Computed values

PET-OMAD-S (machine-learned potential) gives WVN (space group P2/m) a volume per atom of 11.0 Å³/atom.
HSE06 hybrid DFT gives Fe2P-type Pd<sub>2</sub>Ge ((0001)-plane biaxial strain: +3%) a volume per atom of 15.0 Å³/atom.
PET-OMat-S (machine-learned potential) gives Hf<sub>3</sub>Zn<sub>2</sub>In (space group P4/mmm) (uniaxial strain ε = +0.5% along [001]) a lowest Γ-point phonon frequency excluding acoustic modes (imaginary reported as negative) of 60.82 cm^-1.
r2SCAN meta-GGA gives LaLuO3 (space group Pnma) (-2% uniaxial strain along [100]) a lattice parameter a of 5.889 angstrom, a unit cell dimension b of 8.423 angstrom, a cell parameter along the c axis of 5.857 angstrom, a crystallographic density D<sub>x</sub> of 8.273 g/cm3, a mean distance to the closest neighbouring atom of 2.234 angstrom and a distance from oxygen to the closest atom in its first coordination shell of 2.188 angstrom.
DFT (PBEsol) predicts that ordered Cs<sub>0.5</sub>K<sub>1.5</sub>AuAs (space group Pm) has a lowest Γ-point phonon frequency excluding acoustic modes (imaginary reported as negative) of 42.31 cm^-1.
BEEF-vdW gives Ca4YScTe6 (space group C2/m) an E<sub>f</sub> of -1.47 eV atom⁻¹.
PET-OMat-S (machine-learned potential) gives TiNb<sub>2</sub>Ni<sub>3</sub> (space group P4/mmm) a maximum phonon frequency at Γ (simulation cell) of 304.6 cm^-1.
DFT-LDA gives NiSi (space group Pmmn) a density of states within about 0.2 eV of the Fermi energy of 0.267 states/eV per atom and an average v<sub>F</sub> of 5.988 10⁵ m/s.
HSE06 hybrid DFT gives ScIr2CuB2 (scandium iridium copper boride) (space group Cmmm, orthorhombic) an E<sub>f</sub> of -0.50 eV atom⁻¹.
DFT (PBEsol) gives SrSnC (space group P4/nmm) (in the SrSnN lattice) an electrical resistivity at 300 K of 28.8 uOhm cm.
DFT (PBEsol) gives VFe<sub>2</sub>Ni<sub>9</sub> (space group Immm) an E<sub>f</sub> of -0.12 eV atom⁻¹.
PET-MAD-S 1.6 (machine-learned potential) predicts that ordered Mg<sub>0.4</sub>Zn<sub>0.6</sub>O (space group R-3m) has a volume per atom of 9.6 Å³/atom.